6-atom Sb nanocluster on the clean (101̄0) face of wurtzite-type ZnO, lowest heaped or upright form by r2SCAN+rVV10 => minimum intra-cluster Sb-Sb bond length 2.82 Å, d_min(O_surf) 2.06 Å, Q_Bader of the cluster 1.01 e, cluster net spin magnetic moment from Hirshfeld analysis 0.0 μ_B, adhesion energy from a single-point free-cluster reference at the supported geometry (positive if bound) 6.21 eV
4-atom antimony nucleus on the clean InP(110) surface, lowest heaped or upright form by r2SCAN+rVV10 => minimum intra-cluster Sb-Sb bond length 2.86 Å, d_min(P_surf) 2.49 Å, Q_Bader of the cluster 0.17 e, cluster net spin magnetic moment from Hirshfeld analysis 0.0 μ_B, adhesion energy from a single-point free-cluster reference at the supported geometry (positive if bound) 4.47 eV